DFT results

With r²SCAN, we obtain for the (100) surface of Ta3NbV (space group C2/m) (6.6 Å film) an electron work function of 3.70 eV.
Calculations on Ca8Mg5Zn (space group Cmmm) with PBEsol yield a ΔHf of -0.05 eV atom⁻¹.
With PET-OMat-S (machine-learned potential), we obtain for a neutral V(Sn) center in La5Sn3Br (space group No. 193) (pure-element reservoirs, 36-atom supercell) an E_f of 2.85 eV.
With r²SCAN, we obtain for Si substituting for Ga (next to 2 As and 2 Sb) in Ga4AsSb3 (space group P-4m2) (1 in 16) (remark: doubtful) a substitutional energy of 1.33 eV.
With HSE06, we obtain for NbWB (100) (space group No. 63) (film thickness 4.9 Å) an average DOS within approximately ±0.2 eV of the Fermi level of 0.591 states/eV per atom.
Calculations on Rh3CoNi12 (space group No. 123) with PBEsol yield an elastic stiffness coefficient c13 of 190.4 GPa, an elastic stiffness coefficient c33 of 320.4 GPa, an elastic stiffness coefficient c44 of 148.3 GPa, a maximum local spin moment of 1.811 μ_B and a Poisson's ratio (Hill) of 0.302.
With HSE12, we obtain for Al3PAs2 (110) (space group No. 36) (film thickness 11.9 Å) a theoretical energy band gap of 2.65 eV.
Calculations on rhombohedral BiFeO3 (space group No. 161) with B3LYP yield a theoretical width of the largest electronic gap close to EF of 3.449 eV, a theoretical E_LUMO − E_HOMO of 3.449 eV and a maximum local spin moment of 4.034 μ_B. Experimentally, it has an ordered moment of 3.8 μB (for Fe, approximate).